Simulation summary

PBEsol+D3(BJ) predicts that the AlSb (100) surface (P4₂/mnm) (18.7 Å thick film) has a calculated bandgap of 0.41 eV. As measured, bulk AlSb (sphalerite, F-43m) has a band gap of 1.6 eV (298 K).
DFT-HSE06 predicts that neutral interstitial scandium (Scᵢ) in Sc₃Pt₂Sn₃ (P31m) (24 atoms/cell) has a mean density of states in a window of roughly ±0.4 eV centred on E_F of 0.362 states/eV per atom.
rev-vdW-DF2 gives neutral boron at an interstitial site (Bᵢ) in V₂Al (I4/mmm) (Al-rich limit, 27-atom supercell) (remark: doubtful: it includes the strain energy of another functional's geometry) an E_f of 0.73 eV.
HSE03 predicts that the Ca₂PtAu (110) surface (P4/mmm) (9.9 Å thick film) has a calculated bandgap of 0.00 eV.
r2SCAN+SOC gives a neutral vacant niobium site (VNb) (site 1 of 2) in HfTa₃Nb₂N₆ (P3m1) (48 atoms/cell) a mean density of states in a window of roughly ±0.4 eV centred on E_F of 0.264 states/eV per atom.
HSEsol predicts that aluminum replacing tantalum (AlTa) in Ta₂O₅ (Pmmn) (25% Al-doped) has a calculated largest spacing between adjacent energy levels near the Fermi level of 1.030 eV, a calculated ε(lowest unoccupied) − ε(highest occupied) of 0.000 eV, a net μ_spin per cell of 2 μB and a maximum site-projected spin moment of 0.861 μB. In the lab, undoped Ta2O5 (phase not stated) shows a band gap of 3.85 eV (crystalline).
vdW-DF2 gives selenium replacing chlorine (SeCl) in Rb₂GeCl₄Br₂ (I4/mmm) (site fraction 1/16) (remark: doubtful: it includes the strain energy of another functional's geometry) a substitution energy E_sub of 2.34 eV.
DFT (LDA) predicts that the Al₂GeS (110) surface (I4̄2d) (9.9 Å thick film) (remark: doubtful: it includes the strain energy of another functional's geometry) has a surface energy σ of 0.83 J m-2.
DFT (LDA) gives Br substituting for O (3-fold site) in ZnWO4 (P2/c) (1 in 16) a net μ_spin per cell of 1 μB and a maximum site-projected spin moment of 0.545 μB.
BEEF-vdW gives the Ta₅Pt (110) surface (C2/m) (9.5 Å thick film) (remark: doubtful: it includes the strain energy of another functional's geometry) a surface energy σ of 2.83 J m-2.
DFT-HSE06 gives Sc₂ZrS₃ (P6₃/mmc) a mean density of states in a window of roughly ±0.4 eV centred on E_F of 0.326 states/eV per atom.
r2SCAN+D3(BJ)-ATM predicts that cubic perovskite BaMoO₃ has a mean density of states in a window of roughly ±0.4 eV centred on E_F of 0.381 states/eV per atom.
DFT-HSE06 predicts that the (010) surface of NbRu3Ni2Al4 (Amm2) (4.2 Å film) has a calculated bandgap of 0.00 eV.
DFT-r2SCAN predicts that the (101) surface of TaAu (P4/mmm) (11.8 Å film) has a mean density of states in a window of roughly ±0.2 eV centred on E_F of 0.682 states/eV per atom.
r2SCAN+SOC predicts that a neutral In-on-La antisite (next to 3 Ge and 4 In) in La2InGe (Amm2) (28-atom cell) has a mean density of states in a window of roughly ±0.4 eV centred on E_F of 0.730 states/eV per atom.
HISS gives the CaAl₄ (100) surface (I4/mmm) (10.7 Å thick film) (remark: doubtful: it includes the strain energy of another functional's geometry) a surface energy σ of 0.86 J m-2.